| crystal | space group | functional | magnetic moment [μB per atom] |
|---|---|---|---|
| potassium beryllium fluoride (K2BeF4) | Pnma | r2SCAN+rVV10 | 0.00 |
| magnesium gallium nitride (MgGa2N2) | R-3m | DFT-r2SCAN | 0.00 |